First-principles data

(101)-oriented alpha-cristobalite SiO2 with 4.9 Q3 Si-OH surface sites per nm², band of the Hf-O stretch of O bonded to Hf and Sn (one mode per cell) at the reacting site after the step Sn-O-H* + HfCl4 → Sn-O-HfCl3* + HCl (earlier: SnCl4 binds at O-H and loses Cl as HCl, then H2O replaces the grafted group's Cl with OH, releasing HCl (three times)), lateral cell size 1.6 nm²
functional: rev-vdW-DF2
remark: such values missed their lab check in r2SCAN+rVV10; the product may have lower forms; less sure, as it couples to atoms that were held
band position (harmonic approximation): 584 cm-1

a free-standing (111) film of 6 cation layers cut from polar orthorhombic (Pca21) Hf0.5Zr0.5O2, polar axis c, Hf and Zr in alternate planes, 1×2 cell, with 2 × (OH⁻ added on the positive face and H⁺ added on the negative face), doped with 2 La for Hf and 1 O vacancy per 91 Å² cell, dopants in the outermost cation layer at the polarization's negative face
functional: r2SCAN on r2SCAN+rVV10 geometries
remark: the same calculation in r2SCAN+rVV10 missed its lab check; includes a lasting rearrangement of the host
energy of segregation from the slab's innermost layers (negative when energetically favourable): -1.813 eV per La

H-terminated 4H-SiC(0001) with one H bonded to every topmost Si, one impact of a neutral 25 eV Ar atom, vertical incidence, aimed 0.1 Å from the highest Si, line passing 0.10 Å from an H at z = +1.5 Å and 0.10 Å from an Si at z = 0 (z up from the top), slab 0 K
functional: r2SCAN molecular dynamics
remark: one trajectory, not a mean
maximum depth d_max of Ar below the topmost host atom (negative above it): -0.58 Å
closest-approach distance r_min of the projectile to any carbon atom: 2.25 Å
closest-approach distance r_min of the projectile to any hydrogen atom: 1.28 Å
closest-approach distance r_min of the projectile to any silicon atom: 1.92 Å
maximum E_recoil over all C atoms of the slab: 1.16 eV
maximum E_recoil over all Si atoms of the slab: 3.41 eV

iridium interstitial in amorphous SiBCN with 8% hydrogen, in charge state -1, EF = (E_VBM + E_CBM)/2, averaged over the most favourable site per cell
functional: PBEsol on r2SCAN geometries
remark: not checked against measurements; the glass is a bond-switching model; the guest binds to a flaw of the glass in some cells; the glass settled further in some cells
insertion energy relative to bulk Ir: -0.21 eV
solution energy with a gas-phase Ir atom as reference: -8.58 eV

the reaction Co(tmeda)Cl2* + SiCl3* → Co(tmeda)Cl* + SiCl4* on Co/Si-terminated CoSi2(110), tmeda: tetramethylethylenediamine
functional: harmonic transition-state theory on r2SCAN+rVV10//rev-vdW-DF2
remark: the same calculation in rev-vdW-DF2 missed its lab check on barriers; only an estimate, as no saddle converged; further bonds break past the saddle
base-10 logarithm of the per-site reverse rate constant in s⁻¹ at 300 °C and unit coverages: 13.1

gaseous Ir(SiH2Cl)(acac)(cod)Cl, acac: acetylacetonate, cod: 1,5-cyclooctadiene
functional: ωB97X-D3(BJ)
μ: 5.44 D

layered hexagonal phase of AlN containing magnesium at 8.33% and tin at 8.33% of the cation sites, constrained to stay flat, σ = 0, single SQS configuration, Al40Mg4Sn4N48
functional: r2SCAN+rVV10
remark: not checked against measurements
cell length a: 3.339 Å
lattice constant c: 4.244 Å

interstitial oxygen near the interface of amorphous Al2O3 on (-201) β-Ga2O3, 4.2 Å into the β-Ga2O3 from interface 1, bonded to 2 O at charge +2, bonded to 3 Ga at charge -2
functional: hybrid DFT (HSE06)
remark: one site in one model
spin-only total magnetic moment of the supercell, charge state -1: 1 Bohr magnetons
shortest bond length of the O atom, to Ga, charge state -1: 1.983 Å
IAO charge on the oxygen atom (q = -1): -0.54 e
peak single-atom spin from Hirshfeld population analysis, on O, in the -1 charge state: 0.65 Bohr magnetons

protonolysis channel of the gas-phase AlF3 + (CH3)3CNH2 reaction leading to Al((CH3)3CNH)F2 + HF
functional: ωB97X-D3(BJ)
ΔSr(T = 298 K, P = 1 bar): -18.4 J/(mol K)
change in zero-point energy on reaction: -7.6 kJ mol⁻¹

CH2CH(CH2)O* → CH2CH(CH)O* + H* on Ir(100)
functional: RPBE//rev-vdW-DF2
forward barrier Ea,fwd, referenced to the adsorbed reactant: 0.60 eV

TiSi (Pnma), interstitial Pd
functional: DFT (r2SCAN)
net Bader charge of palladium: -1.35 e
magnetic moment on the Pd atom: 0 Bohr magnetons
relaxation volume ΔV_rel: 23.4 Å³
closest Pd-Si contact: 2.35 Å
closest Pd-Ti contact: 2.36 Å

α-Al2O3 (R-3c), Zn on Al's site next to interstitial H, net spin 1 μB at charge +1 and 0 μB at charge 0
functional: HSE06 + one-dimensional multiphonon theory
remark: such values missed their lab check badly, and real capture can be far faster
σp(T = 300 K) for direct multiphonon capture of a hole at a defect of charge 0: 1.2e-15 cm²
σp(T = 150 K) for direct multiphonon capture of a hole at a defect of charge 0: 1.7e-15 cm²
σp(T = 450 K) for direct multiphonon capture of a hole at a defect of charge 0: 1e-15 cm²
direct multiphonon rate coefficient for hole capture at T = 300 K into the defect with initial charge q = 0: 9.7e-09 cm³/s
activation energy of the hole capture cross section near 300 K for charge state 0: -0.01 eV

adsorbed Fe monomer at a type-B step (triangular microfacet) on Pd(111)
functional: transition-state theory on r2SCAN+rVV10 with PBEsol's prefactor
remark: this method missed its lab check on barriers; the adatom is metastable, as it's lower once it enters or rearranges the surface; the slab's magnetism may be an artefact
hop frequency per pathway on the terrace at 25 °C: 2e+10 s⁻¹
hop frequency per pathway on the terrace at 100 °C: 5.5e+10 s⁻¹

hexagonal La2O3, Y(La), charge -1, spin 1/2, about Cs symmetry, nucleus: La with 7 O at 2.31 to 2.76 Å, 3.95 Å from the atom with the most spin, mean of 2 alike
functional: PBEsol on HSE06 geometries
remark: the defect's images may have set the spin's place
atomic spin population (Voronoi partitioning): 0.009 electrons

splitting of RhH(PF3)4* into RhH(PF3)3* and PF3* on the (111) face of rhodium with preadsorbed hydrogen at 7.6 × 10¹⁴ cm⁻², simulation cell of 1.57 nm² in the surface plane
functional: harmonic transition-state theory on r2SCAN+rVV10//rev-vdW-DF2
remark: the same calculation in rev-vdW-DF2 missed its lab check on clean surfaces' barriers; the slab's lower magnetic state isn't used; may be too fast, as any rise to the separated fragments isn't counted
log10(kf/s⁻¹) at 200 °C: 12.2
log10(kf/s⁻¹) at 300 °C: 12.2
log10(kf/s⁻¹) at 400 °C: 12.3
log10 of the reactive sticking coefficient at 300 °C, neglecting site blocking by the layer: 0.0

Zn+Ge co-substituted GaN in the zinc blende structure (cation site fractions: Zn 12.5%, Ge 12.5%), σ = 0, single SQS configuration, Ga36Zn6Ge6N48
functional: HSE06 on r2SCAN+rVV10 geometries
remark: this method missed its lab check
calculated E_gap (counting any defect levels): 2.47 eV

amorphous In-Ga-Zn oxide (In:Ga:Zn = 1:3:6), In atom (with a share of the trapped electrons; neighbours O at 2.11, 2.19 and 2.19 Å; nearest metal Zn at 2.60 Å; 2.87 Å from the defect) at interstitial H (charge -1; as a hydroxyl; nearest metals Ga at 2.5 Å, Zn at 2.7 Å, Ga at 2.8 Å, Zn at 2.9 Å and In at 2.9 Å)
functional: DFT (r2SCAN)
remark: such values missed their lab check, which had only other elements; a learned potential made the glass; metals trap two of the electrons, and in HSE06 such forms are almost never as stable as charge +1; includes a lasting rearrangement of the glass
nuclear quadrupole interaction constant C_Q(¹¹⁵In): -378 MHz
ηQ: 0.29

AuAl2 (Fm-3m), Sc on Au's site, rich limits set by the pure elements or spontaneous vacancies, ignoring other compounds
functional: DFT (r2SCAN)
remark: not checked against measurements
solution energy of Sc under Au-rich conditions, relative to bulk Sc: 3.10 eV
solution energy of Sc under Al-rich conditions, relative to bulk Sc: 1.64 eV

Ge(111) surface with each topmost Ge atom bonded to one H atom, etch step (*Ge)3GeH + Cl2(g) → (*Ge)2GeHCl + *GeCl (Cl2 breaking the Ge-Ge back bond), periodic slab with a lateral area of 1.25 nm²
functional: HSE06-D3(BJ)//r2SCAN+rVV10
remark: not checked against measurements; a ligand bridges two atoms, which the equation doesn't show; other bonds change too
product energy relative to the separated reactants: -0.58 eV

Si(110) covered with hydrogen except at the reacting site, band of the antisymmetric Si-H stretch of SiH3 bonded to Si (one mode per cell) at the reacting site after the step Si2H6(g) → Si2H5* + H* (at two bonded surface atoms (bare Si and bare Ge)), lateral cell size 1.3 nm²
functional: r2SCAN+rVV10
remark: the product may have lower forms
average bond length for the stretching mode: 1.483 Å
Cartesian harmonic force constant k coupling the two atoms along their bond: 16.8 eV/Å²

substitutional Cl at the O site in amorphous InGaZnO4
functional: HISS
remark: a learned potential made the glass; not checked against measurements; a lower hop is often missed; one hop doesn't show how mobile it is
SD of the lowest hop barrier over sites, Cl hopping at charge +1: 0.85 eV

bare monoclinic HfO2(001), C atom (bonded to 2 C and F) of intact adsorbed hexafluorobutadiene, coverage 0.95 per nm²
functional: r2SCAN ΔSCF on r2SCAN+rVV10 geometries
remark: its lab check passed, but had no case like this; the surface is metastable, as it has a lower form; at best metastable, as a reacted form is lower; a bond of the surface opens
C 1s core ionization energy (relative to the vacuum level of the surface with no adsorbate, calibrated using one experimental peak): 292.83 eV

2H-MoTe2 (P6_3/mmc, No. 194), O(i)
functional: DD-RSH-CAM
remark: this charge state isn't settled
shortest O–Mo bond length, q = -1: 2.02 Å

unsupported 4-cation-layer slab model of the rutile (P42/mnm) GeO2 (110) surface, 2×1 in-plane cell, uptake of 2 HF per face per 36 Å²
functional: r2SCAN+rVV10
remark: not checked against measurements
bulk-referenced out-of-plane strain between cation planes 1 and 2 (labeled from the surface, two-face average): 0.0 %
bulk-referenced out-of-plane strain between cation planes 2 and 3 (labeled from the surface, two-face average): -0.1 %

GaP (F-43m), Mn on Ga's site at the coherent twin boundary on (111), a rotation twin, charge -1, relative to its site in the bulk on the polar fault's lower-energy side
functional: r2SCAN (VASP)
remark: not checked against measurements; uncertain by about 0.005 eV from the potential step across the fault
relative defect energy ΔE at a hexagonal (h) site 1.2 Å from the fault mid-plane towards the anion-polar face: -0.019 eV
E_site at d = 2.0 Å from the fault center (cation-face side, cubic layer): 0.002 eV
site energy at 4.3 Å from the fault center toward the anion face (cubic stacking): 0.003 eV
E_site at d = 5.1 Å from the fault center (cation-face side, cubic layer): 0.003 eV
site energy at 7.5 Å from the fault center toward the anion face (cubic stacking): 0.003 eV

the reaction SiH3Cl* → SiH3* + Cl* on Si-terminated C54-TiSi2(111) precovered with 1.7 C6H6 per nm², 1.82 nm² cell
functional: harmonic transition-state theory on optB88-vdW//rev-vdW-DF2
remark: the same calculation in rev-vdW-DF2 missed its lab check on clean surfaces' barriers; a pose with a barely broken bond is lower; an adsorbed state may be short-lived; only an estimate, as no saddle converged
log10(kf/s⁻¹) at 200 °C: 10.3
log10(kf/s⁻¹) at 300 °C: 10.6
log10(kf/s⁻¹) at 400 °C: 10.9

polar Pca2₁ phase of ZrO2 with 6.25 cat.% La and compensating vacancies on 1.56% of O sites, (111) film with εxx = εyy = +2% in the film plane, one Zr30La2O63 SQS supercell, homogeneous reversal via space group Pbcm, O atoms traversing the cation planes
functional: DFT (r2SCAN)
remark: not checked against measurements
polarisation switching barrier: 145.6 meV per formula unit
relative energy of the reversed state (initial state = 0, dopants not redistributed): 0.3 meV per formula unit
Ps = ΔP/2 along the c axis: 71.8 μC/cm2

ZrSiO4 (I41/amd), W on Si's site, with the pure elements as reservoirs
functional: hybrid DFT (HSE06)
remark: a hybrid suits this metal reservoir poorly; not checked against measurements
charge-state -4 formation energy (EF at the VB maximum): 29.37 eV

Cl-doped 2H-MoS2 (P63/mmc) with 1.56% of S sites substituted (5.8×10²⁰ cm⁻³), 3D bulk layered phase, charge-neutral ordered dopants, undoped r2SCAN+rVV10 cell, dopant site with only a mirror plane (m), no spin-orbit
functional: r2SCAN on r2SCAN+rVV10 geometries
remark: not checked against measurements; another form is close in energy, and other methods may prefer it
shift of the lowest majority-spin component of the split CBM relative to the undoped CBM: -0.440 eV
spectral weight of the lowest sublevel of the split conduction band edge (majority spin): 9 %
doping-induced conduction band edge shift ΔEc for the second split level from the bottom (majority spin): -0.048 eV
share of spectral weight in the second-lowest sublevel of the split CBM, majority spin: 56 %
ΔE on doping of the third-lowest level into which the CB edge splits, majority spin: 0.069 eV
majority-spin spectral weight of the third-lowest level of the split bottom of the conduction band: 31 %

wurtzite ZnO (P63mc), Zr on Zn's site, charge +2
functional: HSE06 (partly with r2SCAN force constants) + T-matrix
remark: not checked against measurements; the defect's scattering is probably a little low; a charged defect's resonance can depend on the cell's size; the change in the bonds probably reaches beyond the atoms calculated
lowest resonant phonon-scattering frequency, sharp or broad, from the scattering phase shifts: 1.9 THz

reaction Mo(C6H6)(CO)3* → Mo(cyclo[CCHCHCHCHCH])(CO)3* + H* on Mo(110) precovered with 11.4 O per nm², simulation cell of 1.75 nm² in the surface plane
functional: harmonic transition-state theory on optB88-vdW//rev-vdW-DF2
remark: the same calculation in rev-vdW-DF2 missed its lab check on clean surfaces' barriers; the layer has a lower arrangement that the search missed; the layer rearranges into a higher form than its reference, and a lower one may exist; any barrier to entering the layer is left out
log10 of the reactive sticking coefficient at 300 °C, neglecting site blocking by the layer: -7.9

gaseous Zr(OMe)4(NHMe2), name: (dimethylamine)tetramethoxozirconium
functional: B2GP-PLYP-D3(BJ)//ωB97X-D3(BJ)
remark: not checked against measurements; DFT may falsely share the charge between the ion's pieces
adiabatic IE to a weakly bound cationic complex of fragments: 7.73 eV